Simulation summary

formula & symmetry & functional & remark & result \\
\hline
Cu2SiS3 & Cmc2_1 & r²SCAN & signs depend on the cell's orientation & electrons' part of the Pockels coefficient (r33) 0.04 pm/V; electrons' part of the Pockels coefficient (r23) 0.05 pm/V \\
Si2ON2 & Cmc21 & r²SCAN & signs depend on the cell's orientation & electrons' part of the Pockels coefficient (r33) 0.23 pm/V \\
Zn2GeSiN4 & P2_1 & r²SCAN & signs depend on the cell's orientation & electrons' part of the Pockels coefficient (r43) 0.35 pm/V; electrons' part of the Pockels coefficient (r22) -0.58 pm/V; electrons' part of the Pockels coefficient (r61) 0.27 pm/V; electrons' part of the Pockels coefficient (r12) 0.28 pm/V; electrons' part of the Pockels coefficient (r41) -0.09 pm/V; electrons' part of the Pockels coefficient (r63) -0.09 pm/V \\
Be2SeS & I-42d & r²SCAN & signs depend on the cell's orientation & electrons' part of the Pockels coefficient (r63) 0.45 pm/V; electrons' part of the Pockels coefficient (r41) 0.45 pm/V \\
Cu2MgSiSeS3 & Cm & r²SCAN & signs depend on the cell's orientation & electrons' part of the Pockels coefficient (r51) -0.24 pm/V; electrons' part of the Pockels coefficient (r23) 0.23 pm/V \\
Ga2AlN3 & Imm2 & r²SCAN & signs depend on the cell's orientation & electrons' part of the Pockels coefficient (r23) 0.52 pm/V; electrons' part of the Pockels coefficient (r51) -0.51 pm/V; electrons' part of the Pockels coefficient (r42) 0.53 pm/V; electrons' part of the Pockels coefficient (r13) -0.51 pm/V; electrons' part of the Pockels coefficient (r33) 0.01 pm/V \\
CuAlTeS & I2_12_12_1 & r²SCAN & signs depend on the cell's orientation & electrons' part of the Pockels coefficient (r52) -0.02 pm/V; electrons' part of the Pockels coefficient (r41) -0.02 pm/V; electrons' part of the Pockels coefficient (r63) -0.02 pm/V \\